Computed values

Calculations on the (100) surface of W3O8(SO4) (P21/c) with HSE06, as a correction to r2SCAN+rVV10 yield a HSE06 ionization potential of 10.55 eV and a depth of the HSE06 conduction band edge below the vacuum level at the most stable surface of 8.07 eV.